Calculated properties

hybrid DFT (HSE06) predicts that CsCuBr₂ [I4̄2d] has a calculated energy gap of 2.8 eV.